First-principles data

r²SCAN+rVV10 run on PtRbCs5Te2 (Pm), (111) facet finished: surface energy = 0.3 J/m²
r²SCAN+U run on MnMg2GeO6 (R-3) (remark: the magnetic order is undecided) finished: magnetic moment = 0.3 μB per atom